{"formula": "Al3InP4", "sg": "P-43m", "case": "interstitial nitrogen atom, ordered phase of the alloy", "xc": "DFT-r2SCAN", "QTAIM charge of the N atom with the defect in the +2 charge state [e]": -2.10, "QTAIM charge of the N atom with the defect in the +1 charge state [e]": -2.17, "QTAIM charge of the N atom with the defect in the 0 charge state [e]": -2.26, "QTAIM charge of the N atom with the defect in the -1 charge state [e]": -2.22}